First-principles data

- C replacing O, plus added H, near the interface of an amorphous HfO2 layer on amorphous In3GaZn2O8, in the amorphous In3GaZn2O8, 6.4 Å away from interface 2: TASK (remark: one site in one model; shallow levels aren't counted; the passivant doesn't stay bonded at the defect; includes a wider rearrangement of the stack) stable charge state q at EF = EV (amorphous In3GaZn2O8) 7 e, charge state of lowest formation energy at the conduction band minimum of amorphous In3GaZn2O8 5 e
- substitutional nitrogen (N_O) near the interface in an amorphous Al2O3-on-In3GaZn2O8 stack, both layers amorphous, in the amorphous In3GaZn2O8, 2.4 Å away from interface 1: HISS (remark: one site in one model; shallow levels aren't counted; includes a wider rearrangement of the stack; a more oxidized form may be more stable; its depth differs with its charge) stable charge state q at EF = EV (amorphous In3GaZn2O8) 5 e, charge state of lowest formation energy at the conduction band minimum of amorphous In3GaZn2O8 -1 e